[transition-state theory on ωB97M-V//r2SCAN+rVV10] amorphous HfO2 with 6.7 OH per nm², tetrakis(dimethylamido)hafnium adsorbed on a full inhibitor layer of butanethiol (bound by BuSH + OH* → C4H9S* + H2O; 3.3 per nm²), 1.19 nm² cell, gas at 10 Pa (remark: not checked against measurements; one patch of a glass that a learned potential made; with estimated vibrations): log10 of the equilibrium fractional coverage by the intact molecule, ignoring reactions (250 °C) = -6.8
[r2SCAN+rVV10] amorphous Si3N4 with 4.3×10¹⁴ cm⁻² NH2 and 4.3×10¹⁴ cm⁻² NH, (cyclopentadienyl)trimethoxohafnium adsorbed on a full inhibitor layer of acetylacetone (enol) (bound by Hacac + NH2* → C5H7O2* + NH3; 3.4 per nm²), less one molecule per cell,, surface cell area 1.16 nm² (remark: not checked against measurements; one patch of a glass that a learned potential made; the slab has a lower form): molecular adsorption energy (negative if bound) = -0.87 eV
[DFT (LDA)] perovskite LaAlO3, stress-free, space group Imma, pseudocubic axes a ≤ b ≤ c (remark: not checked against measurements): mean bond angle at the anions that join octahedra = 169.4 degrees, largest deviation of a cell angle from 90° = 0.2 degrees
[scalar-relativistic Hartree-Fock] an isolated pair of neutral Sb and Ir atoms, lowest electronic state found, relative to the separate atoms (remark: not checked against measurements; lacks spin-orbit coupling, which matters here): interaction energy (1.1 Å apart) = 206.5 eV, interaction energy (1.2 Å apart) = 134.9 eV, interaction energy (1.3 Å apart) = 88.80 eV, interaction energy (1.4 Å apart) = 58.40 eV, interaction energy (1.5 Å apart) = 37.86 eV, interaction energy (1.6 Å apart) = 24.18 eV
[BEEF-vdW on rev-vdW-DF2 geometries] Au(111) (clean surface), ordered monolayer of the phosphonic acid C4H11O3P (R-PO(OH)2 → RPO3H* + ½ H2, R = butyl), areal density 4.58 nm⁻², 1-molecule supercell (remark: not checked against measurements; without the herringbone reconstruction): reaction energy per molecule (from the uncoated surface and the gas, negative if favourable) = -0.18 eV, work function of the uncoated surface = 5.34 eV
[transition-state theory on rev-vdW-DF2//r2SCAN+rVV10] (2×2) oxygen-covered Ru(0001) surface (¼ ML in threefold hcp sites), HfCl4 adsorbed, surface cell area 1.01 nm² (remark: not checked against measurements): Arrhenius activation energy of molecular desorption (250 °C) = 2.19 eV, log10 of the rate constant of molecular desorption in s⁻¹ (150 °C) = -9.2, log10 of the rate constant of molecular desorption in s⁻¹ (250 °C) = -4.1, log10 of the rate constant of molecular desorption in s⁻¹ (350 °C) = -0.8, log10 of the rate constant of molecular desorption in s⁻¹ (450 °C) = 1.6
[r2SCAN+rVV10] Ge(111) whose outermost Ge atoms each hold one H, reaction Ge-H* + Hf(NMe2)4 → Ge-Hf(NMe2)3* + HNMe2 (ligand exchange on a hydrogen-ended surface), 1.25 nm² supercell: H-N distance at the transition state (a bond that the reaction forms) = 1.47 Å, Hf-Ge distance at the transition state (a bond that the reaction forms) = 4.76 Å, Ge-H distance at the transition state (a bond that the reaction breaks) = 1.75 Å, Hf-N distance at the transition state (a bond that the reaction breaks) = 2.14 Å, lower bound on the transition state's imaginary frequency = 760 cm-1
[r2SCAN+rVV10//rev-vdW-DF2] SiH2F2(ads) on NbSi2(10-12) with Si termination (remark: the same calculation in rev-vdW-DF2 missed its lab check; some starts fell apart, so it may be short-lived): adsorption energy (negative if bound) = -0.95 eV, formation energy (against HF(g), SiH4(g) and H2(g)) = -3.56 eV
[r2SCAN ΔSCF] α-Al2O3 (space group R-3c, rhombohedral), P_Al center, charge -2, atom: O with 3 Al at 1.83 to 1.92 Å and 1 P at 1.94 Å, 1.9 Å from the defect (remark: such values missed their lab check): core-level O 1s binding-energy shift (relative to the perfect crystal) = -1.24 eV, initial-state part of the O 1s shift (relative to the perfect crystal) = -0.64 eV, final-state (screening) part of the O 1s shift (relative to the perfect crystal) = -0.60 eV
[LAK on r2SCAN geometries] 4H-SiC:N (P63mc, 1.56% of Si sites, [N] = 7.6×10²⁰ cm⁻³), periodically repeated neutral dopants, k site coordinated by 4 C, r2SCAN lattice constants of the pristine host, site symmetry m, no SOC (remark: not checked against measurements; another form is close in energy, and other methods may prefer it): magnetic moment per dopant = 1 μB, magnetic moment on N = 0.23 μB, magnetic moment on N's neighbors = 0.28 μB
[r2SCAN + SOC + Boltzmann transport with a constant mean free path] orthorhombic LaRh (space group Cmcm, orthorhombic), r2SCAN-relaxed structure, a < c < b (remark: not checked against measurements): transverse orbital magnetoresistance Δρ/ρ (averaged over three axes, with field times mean free path at 100 T nm) = 2.1 %, transverse orbital magnetoresistance Δρ/ρ (averaged over three axes, with field times mean free path at 1000 T nm) = 72 %, longitudinal orbital magnetoresistance Δρ/ρ (averaged over three axes, with field times mean free path at 100 T nm) = 0.82 %, longitudinal orbital magnetoresistance Δρ/ρ (averaged over three axes, with field times mean free path at 1000 T nm) = 22 %
[r2SCAN + Boltzmann transport with a constant mean free path] B19 MoPt, r2SCAN-relaxed structure, b < a < c (remark: this method missed its lab check; so anisotropic that a polycrystal's value can lie far from the mean): ordinary weak-field Hall coefficient at 295 K (negative if electron-like) (field along a) = 1.58 ×10⁻¹⁰ m³/C, ordinary weak-field Hall coefficient at 295 K (negative if electron-like) (field along b) = 2.10 ×10⁻¹⁰ m³/C, ordinary weak-field Hall coefficient at 295 K (negative if electron-like) (field along c) = 0.599 ×10⁻¹⁰ m³/C, ordinary weak-field Hall coefficient at 295 K (negative if electron-like) (averaged over directions) = 1.43 ×10⁻¹⁰ m³/C